Crystal	Case	Method	Remark	Result
cluster of 5 Mg atoms on the bare GaAs(110) surface	lowest heaped or upright form	r²SCAN+rVV10	-	r_min(Mg-Mg) within the cluster 2.95 Å; nearest-neighbour distance to surface Ga 2.67 Å; total Hirshfeld spin moment of the cluster 0.1 μB; energy to detach the cluster from the support with its shape held frozen (positive if bound) 5.70 eV
SiO2(101)-supported Mg_2 (α-cristobalite phase, 2.4 –OSiMe3 and 2.4 –OH per nm² of surface)	lowest heaped or upright form	r²SCAN+rVV10	an atom lies within the surface	r_min(Mg-Mg) within the cluster 3.45 Å; nearest-neighbour distance to surface H 3.00 Å; q_B(cluster) 0.21 e; total Hirshfeld spin moment of the cluster 0.0 μB; energy to detach the cluster from the support with its shape held frozen (positive if bound) 0.31 eV
Mg_6 on Si(100)-(2×1) fully terminated by H at one H per dimer atom	lowest flat-lying form	r²SCAN+rVV10	a lower flat form between the capping groups may have been missed	r_min(Mg-Mg) within the cluster 3.15 Å; nearest-neighbour distance to surface H 2.54 Å; q_B(cluster) 0.84 e; total Hirshfeld spin moment of the cluster 0.0 μB; energy to detach the cluster from the support with its shape held frozen (positive if bound) 1.36 eV